Within r²SCAN+rVV10, an antiparallel bilayer of ZrS2 on H-MoTe2 midway between AbA BaC and AbA CbA stacking (atomic planes listed from the bottom, A/B/C for anions, layers strained to share one in-plane unit cell) (remark: not checked against measurements; rough, as the gap is nearly or fully closed) is found to have a ΔE$_{tot}$ w.r.t. AbA BaC stacking of 7.99 meV per unit cell, an interlayer separation measured between the facing planes of atoms of 3.373 Å and an electrostatic potential of the top vacuum region relative to the bottom one of -278.4 mV.
an antiparallel bilayer of MgCl2 on H-MoTe2 midway between AbA BaC and AbA CbA stacking (atomic planes listed from the bottom, A/B/C for anions, layers strained to share one in-plane unit cell) was studied in r²SCAN+rVV10 (remark: not checked against measurements), where its ΔE$_{tot}$ w.r.t. AbA BaC stacking equals 12.77 meV per unit cell, its interlayer separation measured between the facing planes of atoms equals 3.577 Å and its electrostatic potential of the top vacuum region relative to the bottom one equals 145.1 mV.
an antiparallel bilayer of SnS2 on H-MoTe2 midway between AbA BaC and AbA CbA stacking (sites lettered from the bottom, anions in capitals, strained to a common lattice) was studied in DFT (LDA) (remark: not checked against measurements), where its ΔE$_{tot}$ w.r.t. AbA BaC stacking equals 33.49 meV per unit cell, its interlayer separation measured between the facing planes of atoms equals 3.168 Å and its electrostatic potential of the top vacuum region relative to the bottom one equals -183.3 mV.
Within r²SCAN+rVV10, an antiparallel bilayer of PtS2 on H-MoTe2 with its upper layer shifted 5/6 of the cell's long diagonal from AbA AcB stacking (sites lettered from the bottom, anions in capitals, strained to a common lattice, AbA BaC is at 1/3) (remark: not checked against measurements) is found to have a ΔE$_{tot}$ w.r.t. AbA BaC stacking of 61.17 meV per unit cell, an interlayer separation measured between the facing planes of atoms of 3.671 Å and an electrostatic potential of the top vacuum region relative to the bottom one of -178.2 mV.
Within HSE06-D3(BJ) on r²SCAN+rVV10 geometries, an antiparallel bilayer of CdI2-type ZnCl2 on H-MoTe2 midway between AbA BaC and AbA CbA stacking (atomic planes listed from the bottom, A/B/C for anions, layers strained to share one in-plane unit cell) (remark: not checked against measurements; sensitive to the layer spacing, which this method didn't relax) is found to have a ΔE$_{tot}$ w.r.t. AbA BaC stacking of 19.36 meV per unit cell.
HfS$_2$ on H-MoTe$_2$ (antiparallel heterobilayer, AbA AcB stacking) (atomic planes listed from the bottom, A/B/C for anions, layers strained to share one in-plane unit cell) was studied in r²SCAN+rVV10 (remark: not checked against measurements; rough, as the gap is nearly or fully closed), where its ΔE$_{tot}$ w.r.t. AbA BaC stacking equals 66.32 meV per unit cell, its interlayer separation measured between the facing planes of atoms equals 3.880 Å and its electrostatic potential of the top vacuum region relative to the bottom one equals -168.6 mV.